triclinic ordered PbS0.625Se0.375 [P-1], neutral Se-on-Pb antisite defect (SePb) (site 4 of 4), 32-atom supercell, referenced to the pure elements | optB88-vdW (remark: doubtful: it includes the strain energy of another functional's geometry) | formation enthalpy 2.75 eV
orthorhombic FeTiTa [Imma] | r²SCAN+rVV10 | net magnetic moment μ 0.35 μB/atom
L21 GaCo2V, (110) slab, 8.0-Å-thick slab | LDA | WF 5.01 eV
tetragonal AgCa5 [P4/mmm] | GAM (remark: doubtful: it includes the strain energy of another functional's geometry) | formation energy per atom -0.03 eV/atom
tetragonal Cs2SeF2Cl4 [I4/mmm] | HSE06 | theoretical widest band gap in the vicinity of the Fermi level 3.558 eV | theoretical ε(lowest unoccupied) − ε(highest occupied) 3.558 eV
rhombohedral AgZn17Se18 [R3m] | r2SCAN (remark: doubtful) | largest single-site spin moment (m_max) 0.040 μ_B
C14 Laves phase Co2Ta, Hf incorporated on the Co sublattice (HfCo) (site 1 of 2), 1 out of 24 | HSE12s | D(E) averaged from about 0.4 eV below to about 0.4 eV above E_F 0.446 states/eV per atom | spin polarization near the Fermi level 20.89 % | M_tot per cell 53.68 μ_B | largest single-site spin moment (m_max) 2.457 μ_B
rhombohedral Th9Li18As16Se2 [R3m], far configuration | PBEsol | theoretical widest band gap in the vicinity of the Fermi level 1.013 eV | theoretical ε(lowest unoccupied) − ε(highest occupied) 0.000 eV
V8In [C2/m] | GAM | D(E) averaged from about 0.4 eV below to about 0.4 eV above E_F 1.343 states/eV per atom
trigonal SnNbS3Se [P3m1], Pb incorporated on the Sn sublattice (PbSn) (next to 6 S), 1 out of 6 | r²SCAN+rVV10 | D(E) averaged from about 0.4 eV below to about 0.4 eV above E_F 0.363 states/eV per atom
rhombohedral PdPtLa2 [R-3m], (11-20) slab, 4.2-Å-thick slab | r2SCAN | specific surface energy 0.97 J/m2
MnFePt2Ni12 [P4/mmm], neutral Ni-on-Pt antisite (site 2 of 2), 32-atom cell | PBEsol | D(E) averaged from about 0.4 eV below to about 0.4 eV above E_F 1.314 states/eV per atom | M_tot per cell 28.74 μ_B | largest single-site spin moment (m_max) 3.300 μ_B